| Crystal | System | Method | Total dipole moment [D] | Highest occupied molecular orbital eigenvalue, ε_HOMO [eV] | Computed HOMO/LUMO gap, ΔE_H-L [eV] | Zero-point vibrational energy [kJ/mol] | S⦵(298 K) [J/(mol K)] | Harmonic wavenumber of the most intense infrared absorption [cm⁻¹] |
|---|---|---|---|---|---|---|---|---|
| gaseous InF3(py) | py: pyridine | PBE0-D3(BJ) | 8.81 | -9.11 | 6.58 | 253.4 | 455 | 591 |
| gaseous SeMe(NMe2) | - | PBE0-D3(BJ) | 1.78 | -6.19 | 5.88 | 313.5 | 356 | 2970 |